Simulation summary

| compound | system | functional | remark | log10 of the rate constant of crossing the barrier in s⁻¹ (400 °C) | log10 of the rate constant of crossing the barrier in s⁻¹ (600 °C) | log10 of the rate constant of crossing the barrier in s⁻¹ (800 °C) | log10 of the rate constant of crossing the barrier in s⁻¹ (1000 °C) |
|---|---|---|---|---|---|---|---|
| otherwise adsorbate-free Si₀.₅Ge₀.₅(001) 2×1 surface, epitaxially strained to Si (−2.0%) | reaction H* + H* → H2(g) (recombinative desorption) at neighbouring atoms of two dimers in one row (Si-H and Ge-H), 2.36 nm² simulation cell | transition-state theory on HSE06-D3(BJ)//r²SCAN+rVV10 | r2SCAN+rVV10 missed its lab check on barriers; a higher saddle may lie on the way; its electronic state is in doubt; one random arrangement of the alloy | -4.3 | 0.0 | 2.6 | 4.5 |